Calculated properties

thermal ALD of MoSi₂ on Si-terminated tetragonal MoSi₂(112) using MoO₂Br₂ and then SiH₃CH₃ (doses: 10 Pa for 2 s then 100 Pa for 10 s, with 5 s purges) was studied in a mean-field microkinetic model on RPBE//rev-vdW-DF2 (worse than guessing on published processes) (remark: this model missed its lab check; some by-products' volatility is assumed; saturation is unsure, as dense layers rebuild the surface; no growth of MoSi2, with solid SiO2 favoured; that may be false, as this functional puts deposition too far uphill), where its net areal density of Mo atoms added per cycle at 100 °C equals 0.011 atoms/nm², its net areal density of Si atoms added per cycle at 100 °C equals -0.0068 atoms/nm², its net areal density of Mo atoms added per cycle at 200 °C equals 0.00 atoms/nm² and its net areal density of Si atoms added per cycle at 200 °C equals 0.00 atoms/nm².